Simulation summary

| formula | symmetry | case | method | remark | result | measured |
|---|---|---|---|---|---|---|
| Au1 Bi1 Ca1 | P6₃mc, no. 186 | +3% (0001) biaxial strain | LAK | - | optical reflectivity at a wavelength of 589 nm 53.63 %; refractive index at 589 nm 3.923; k (589 nm) 3.099; refractive index at 193 nm 0.861; k (193 nm) 1.847 | - |
| Mo1 Nb3 Ru2 | P4/mmm, no. 123 | uniaxial strain ∥ [001]: -0.75% | r2SCAN | - | optical reflectivity at a wavelength of 589 nm 64.31 %; refractive index at 589 nm 4.439; k (589 nm) 4.490; refractive index at 193 nm 1.003; k (193 nm) 3.146 | - |
| Au1 Mn3 N1 | P4̄m2, no. 115 | +1.5% (110) biaxial strain | PBEsol | - | optical reflectivity at a wavelength of 589 nm 53.39 %; refractive index at 589 nm 3.467; k (589 nm) 3.131; refractive index at 193 nm 1.461; k (193 nm) 2.267 | - |
| Ge1 Sn1 Te2 | P4/mmm, no. 123 | +4.5% shear deformation between [001] and [110] | WC | - | optical reflectivity at a wavelength of 589 nm 75.81 %; refractive index at 589 nm 3.275; k (589 nm) 5.989; refractive index at 193 nm 1.482; k (193 nm) 2.114 | - |
| Hg1 Pt2 Sc1 | P4/mmm, no. 123 | - | PBEsol | - | optical reflectivity at a wavelength of 589 nm 52.46 %; refractive index at 589 nm 3.859; k (589 nm) 2.977; k (193 nm) 1.831 | - |
| Cu3 Ni1 | Pmm2, no. 25 | - | OFR2 | - | optical reflectivity at a wavelength of 589 nm 65.01 %; refractive index at 589 nm 2.198; k (589 nm) 3.860; refractive index at 193 nm 1.076; k (193 nm) 1.684 | - |
| Pd5ZnBi | P4/mmm | +3% biaxial strain in the (001) plane, other dimensions held | PBEsol | - | optical reflectivity at a wavelength of 589 nm 64.99 %; refractive index at 589 nm 2.406; k (589 nm) 3.986; refractive index at 193 nm 1.131; k (193 nm) 1.560 | - |
| Mg4IrPtAl2 | P-6m2 | - | r2SCAN | - | optical reflectivity at a wavelength of 589 nm 44.94 %; refractive index at 589 nm 3.027; k (589 nm) 2.403; k (193 nm) 1.744 | - |
| Ca2 Mo1 O6 Sc1 | C2/m, no. 12 | - | r2SCAN | doubtful | optical reflectivity at a wavelength of 589 nm 13.28 %; refractive index at 589 nm 2.147; k (589 nm) 0.007; refractive index at 193 nm 2.370; k (193 nm) 0.573 | - |
| Hf3TaSe8 | R-3m | - | rev-vdW-DF2 | - | optical reflectivity at a wavelength of 589 nm 40.99 %; refractive index at 589 nm 2.498; k (589 nm) 2.167; refractive index at 193 nm 2.076; k (193 nm) 2.162 | - |
| O2 V1 | Pbcn, no. 60 | - | PBEsol | - | optical reflectivity at a wavelength of 589 nm 15.01 %; refractive index at 589 nm 2.245; k (589 nm) 0.188; refractive index at 193 nm 2.112; k (193 nm) 1.290 | O2 V1 (P21/c): refractive index = 2.51 (at 630 nm) |
| Mn8 V1 W3 | P3m1, no. 156 | - | PBEsol | - | optical reflectivity at a wavelength of 589 nm 61.54 %; refractive index at 589 nm 3.510; k (589 nm) 4.020; refractive index at 193 nm 1.000; k (193 nm) 2.689 | - |
| Al2 In3 N3 Sb2 | Imm2, no. 44 | - | PBEsol | - | optical reflectivity at a wavelength of 589 nm 28.57 %; refractive index at 589 nm 3.184; k (589 nm) 0.570; refractive index at 193 nm 1.436; k (193 nm) 1.830 | - |
| N3 P1 Si2 | P2₁, no. 4 | in the Ge₂PN₃ lattice | G0W0+BSE | - | optical reflectivity at a wavelength of 589 nm 23.05 %; refractive index at 589 nm 2.847 | - |
| Ge1 Ni3 Pt1 Si1 | P6̄m2, no. 187 | - | PBEsol | - | optical reflectivity at a wavelength of 589 nm 47.97 %; refractive index at 589 nm 2.847; refractive index at 193 nm 2.126 | - |
| Ni4Rh5Zn | P4/mmm | - | PBEsol | - | optical reflectivity at a wavelength of 589 nm 72.80 %; refractive index at 193 nm 1.069 | - |
| Cu6 Ge1 Si1 | Pmm2, no. 25 | uniaxial strain ∥ [100]: -3% | BEEF-vdW | - | optical reflectivity at a wavelength of 589 nm 49.84 %; refractive index at 589 nm 3.034; k (589 nm) 2.815; refractive index at 193 nm 1.438; k (193 nm) 2.023 | - |
| Co4 Ga2 Mg1 Ta1 | P4/mmm, no. 123 | - | PBEsol | - | optical reflectivity at a wavelength of 589 nm 51.10 %; refractive index at 589 nm 3.231; refractive index at 193 nm 1.968 | - |
| Ta2 Zn1 | Fmmm, no. 69 | uniaxial strain ∥ [010]: +2% | r2SCAN | - | optical reflectivity at a wavelength of 589 nm 51.54 %; refractive index at 589 nm 2.966; k (589 nm) 2.958; refractive index at 193 nm 1.533; k (193 nm) 2.405 | - |
| Ni1 Pd1 Si4 Ti2 | Pm, no. 6 | - | PBEsol | - | optical reflectivity at a wavelength of 589 nm 53.21 %; refractive index at 589 nm 3.696; k (589 nm) 3.089; refractive index at 193 nm 1.513; k (193 nm) 2.604 | - |
| Nb1 Ta1 Zr1 | P3m1, no. 156 | -1.2% (0001) biaxial strain | PBEsol | - | optical reflectivity at a wavelength of 589 nm 58.26 %; refractive index at 589 nm 2.249; k (589 nm) 3.316; refractive index at 193 nm 0.940; k (193 nm) 2.798 | - |
| Cu1 In1 O5 Y2 | P3m1, no. 156 | - | rev-vdW-DF2 | - | optical reflectivity at a wavelength of 589 nm 15.78 %; refractive index at 589 nm 2.246; k (589 nm) 0.361; refractive index at 193 nm 2.481; k (193 nm) 1.028 | - |
| Hf2 N2 Zr1 | R3m, no. 160 | external pressure of 2.5 GPa | PBEsol | - | optical reflectivity at a wavelength of 589 nm 55.23 %; refractive index at 589 nm 2.687; k (589 nm) 3.227; refractive index at 193 nm 2.276; k (193 nm) 1.861 | - |
| MoIr3Pt4 | I4/mmm | - | r2SCAN-L | - | optical reflectivity at a wavelength of 589 nm 73.57 %; refractive index at 589 nm 2.839; k (589 nm) 5.313; refractive index at 193 nm 1.181; k (193 nm) 1.733 | - |